{"compound": "amorphous multicomponent oxide with In, Ga and Zn cations in a mole ratio of 1:2:1", "system": "O atom (bonded to 1 In, 1 Ga and 2 Zn; 3.45 Å from the defect) at interstitial H (charge +1; as a hydroxyl; nearest metals Ga at 2.5 Å, In at 2.7 Å, Zn at 2.7 Å, In at 2.9 Å and Ga at 2.9 Å)", "method": "DFT (r2SCAN)", "remark": "such values missed their lab check; a learned potential made the glass", "C_Q(¹⁷O) [MHz]": 2.20, "η (EFG)": 0.62}